DFT results

Within LAK on r²SCAN geometries, an In atom (neighbours O at 2.09, 2.14, 2.15, 2.19, 2.25 and 2.36 Å; nearest metal Ga at 2.97 Å; 5.24 Å from the defect) at an O vacancy holding one H (charge 0; as H on metal; the missing O was bonded to 1 In and 2 Zn; nearest metals Zn at 1.6 Å, Zn at 2.0 Å, In at 2.1 Å, Zn at 3.8 Å and In at 4.0 Å) in underdense amorphous InGaZnO₄ of density 5.24 g/cm³ (remark: a learned potential made the glass; it may ionize in a larger cell; this form is never the stable one in HSE06) is found to have an atomic s spin population ρ_s in the PAW sphere of 0.008 electrons, a p-electron spin moment of the atom within its PAW sphere of 0.003 electrons and a d spin density integrated over the atom's PAW sphere of 0.001 electrons.